Al-doped polar orthorhombic Hf0.5Zr0.5O2 (Pca2₁) with Al on 6.25% of cation sites and charge-compensating vacancies on 1.56% of O sites, zero external stress, single Hf15Zr15Al2O63 SQS cell, concerted ferroelectric switching by O migration across the cation layers via Pbcm; HSE06 on r2SCAN+rVV10 geometries; calculated band gap (at the transition state) 4.91 eV
polar orthorhombic (Pca21) Hf0.5Zr0.5O2 with Ca on 6.25% of the cation sites and compensating vacancies on 3.12% of the O sites, (111) film at -2% biaxial strain, one quasi-random Hf15Zr15Ca2O62 cell; DFT-LDA (remark: not checked against measurements); calculated band gap (counting any defect levels) 3.53 eV
orthorhombic antipolar HfO2 (space group No. 61, Pbca) containing dysprosium on 18.8% of its cation sites and charge-balancing oxygen vacancies on 4.69% of its O sites, no applied stress, one SQS realization with cell contents Hf26Dy6O61; DFT-LDA (remark: not checked against measurements; a more distorted form of the stress-free antipolar phase is lower; 4f levels left out); calculated band gap (counting any defect levels) 3.94 eV
B-doped polar orthorhombic ZrO2 (Pca2₁) with B on 12.5% of cation sites and charge-compensating vacancies on 3.12% of O sites, zero external stress, single Zr28B4O62 SQS cell, concerted ferroelectric switching by O migration across the cation layers via Pbcm; HSE06 on r2SCAN+rVV10 geometries (remark: the polar phase is strongly distorted); calculated band gap (at the transition state) 5.02 eV
Hf0.5Zr0.5O2 (Pca2₁) doped with Ce at 6.25% of the cation sublattice, (111) layer biaxially strained by -2%, one Hf15Zr15Ce2O64 quasirandom cell, no configurational averaging; DFT (PBEsol) (remark: not checked against measurements); calculated band gap (counting any defect levels) 2.16 eV
Sr3Ti2O7 in the Ruddlesden-Popper structure with 2 substitutional Ca on the Sr sublattice per 2-formula-unit cell, lowest arrangement found, stress-free, space group Cc; DD-PBE0 on r2SCAN+rVV10 geometries (remark: not checked against measurements); calculated band gap 3.70 eV
antipolar orthorhombic (Pbca) HfO2 with Ta on 6.25% of the cation sites and N on 3.12% of the anion sites, stress-free, one quasi-random Hf30Ta2O62N2 cell; HSE06 on r2SCAN+rVV10 geometries (remark: not checked against measurements); calculated band gap (counting any defect levels) 5.05 eV
O-deficient monoclinic HfO2 (P21/c) with 6.25% of O sites vacant and uncompensated, unstrained Hf32O60 supercell; DFT (r2SCAN) (remark: not checked against measurements); calculated band gap (counting any defect levels) 1.06 eV
ferroelectric orthorhombic phase of ZrO2 with 12.5% Si on cation sites, the dopants filling neighbouring cation layers perpendicular to [100] one after another, unstrained Zr28Si4O64 supercell; hybrid DFT (HSE06) (remark: not checked against measurements); calculated band gap (counting any defect levels) 5.17 eV
Gd-doped polar orthorhombic Hf0.5Zr0.5O2 (Pca2₁) with Gd on 6.25% of cation sites and charge-compensating vacancies on 1.56% of O sites, (111) layer biaxially strained by -1%, one Hf15Zr15Gd2O63 quasirandom cell, no configurational averaging; HSE06 on r2SCAN+rVV10 geometries (remark: not checked against measurements; 4f levels left out); calculated band gap (counting any defect levels) 4.85 eV
SrTiO3 in the perovskite structure with 1 H_i and 1 Ti-site Sc per 4 f.u., lowest in energy of the arrangements tried, cell shape and volume relaxed, space group P1; HSE06 on r2SCAN+rVV10 geometries (remark: not checked against measurements); calculated band gap 3.46 eV
P21/c Hf0.5Zr0.5O2 with 12.5% of the cations replaced by Sc and 12.5% by Ta, no applied stress, one SQS realization with cell contents Hf12Zr12Sc4Ta4O64; DFT (r2SCAN) (remark: not checked against measurements); calculated band gap (counting any defect levels) 3.88 eV